## cubic gallium monoarsenide (space group F-43m), V_As at the Ga core of the 30° Shockley partial dislocation, Burgers vector 1/6⟨112⟩, line along ⟨110⟩, glide plane (111), core structure: glide set, with its core atoms paired along the line, one defect per 16.0 Å of line
HSE06 on r2SCAN geometries results
remark: not checked against measurements; includes the potential of a charged line, which depends on the cell
charge transition level ε(+1/-1) at the dislocation core, relative to the bulk VBM: 0.79 eV

## cubic elemental silicon (space group Fd-3m), C_i at the undissociated 60° dislocation core, Burgers vector 1/2⟨110⟩, line along ⟨110⟩, glide plane (111), core structure: glide set, with a 5/7 ring and its core atoms paired along the line, one defect per 15.4 Å of line
r²SCAN results
remark: not checked against measurements
charge transition level ε(+1/0) in the bulk, relative to the VBM: 0.12 eV
charge transition level ε(0/-1) in the bulk, relative to the VBM: 0.69 eV

## SiC (space group P63mc), P on Si's site at the C core of the basal 30° Shockley partial, 4H polytype, Burgers vector 1/3⟨1-100⟩, line along ⟨11-20⟩, glide plane (0001), core structure: glide set, with its core atoms paired along the line, one defect per 12.3 Å of line
r²SCAN results
remark: not checked against measurements
charge transition level ε(+1/0) at the dislocation core, relative to the bulk VBM: 1.11 eV
charge transition level ε(0/-1) at the dislocation core, relative to the bulk VBM: 1.52 eV